Simulation summary

At the DD-PBE0 on HSE06 geometries level, Ba_{Hf}–Ti_{Hf} in m-HfO₂ (charge -3, spin 1/2, about C1 symmetry, nucleus: O with 3 Hf at 2.13 to 2.23 Å and 1 Ti at 2.24 Å, 2.24 Å from the atom with the most spin) shows a ¹⁷O A_iso of -2.19 MHz, a ¹⁷O dipolar hyperfine coupling T (A∥ = a_iso + 2T) of -1.97 MHz, a ¹⁷O quadrupole coupling constant of -0.44 MHz and a spin density integrated over the atom's Voronoi cell of 0.017 electrons.